Simulation summary

At the PBE level, WMoC (R3m) shows a density of states within about 0.2 eV of the Fermi level of 0.503 states/eV per atom and a mean Fermi velocity of 5.658 10⁵ m/s.

According to PBEsol, the (010) surface of Ru2CoNi3Al6 (Cmmm) (6.2 Å film) (remark: doubtful: it includes the strain energy of another functional's geometry) has a surface energy of 2.26 J/m2.

At the SevenNet-l3i5+D3(BJ) (machine-learned potential) level, a 2D sheet of In4TeSeS2 (Cm) (layer count 1) shows a formation energy of -0.44 eV/atom.

At the SCAN level, cerussite (lead carbonate) shows a computed band gap of 3.75 eV. In experiments on it, the band gap is 4.4 eV.

According to PBE, neutral S(Se) in Pb2SSe (R-3m) (relative to the pure elements, supercell of 28 atoms) has a formation energy of 0.05 eV.

At the PBE level, a neutral In-on-Al antisite in InAlO3 (R32) (40-atom cell, from the pure elements) (remark: doubtful: it includes the strain energy of another functional's geometry) shows a formation energy of 4.35 eV.

At the MACE-MPA-0 (machine-learned potential) level, Zn9Te8Cl (Cm) (middle pair) shows an interaction energy of the pair (negative for attraction) of 0.301 eV.

According to r2SCAN+D3(BJ), a neutral Si vacancy (5-fold site) in SrAuSi3 (I4mm) (under +0.75% of biaxial strain in the (001) plane (on the ordered crystal's own axes), 25-atom cell, from the pure elements) has a formation energy of 1.51 eV.

At the HSE06 level, Ni(Ag) in NaAgSc2Te2Se2 (P4/mmm) (1 out of 4) shows a net spin moment of the cell of 2.635 μB and a largest spin moment on one atom of 1.394 μB.

At the PBE level, Nb substituting for Hf in HfTi2MoN4 (P3m1) (1 in 4) shows a lattice constant a of 2.961 Å, a lattice constant c of 10.74 Å, a mean distance from the doped site to its 6 nearest neighbours of 2.234 Å and a change in volume per atom of -0.564 %.

According to PBE, In substituting for Hf in HfO2 (P42/nmc) (1 in 8) (remark: doubtful) has a net spin moment of the cell of 0.939 μB.

At the PBE level, O(N) in rock-salt indium nitride (dopant: O, 6.25%) shows a density of states within about 0.4 eV of the Fermi level of 0.055 states/eV per atom.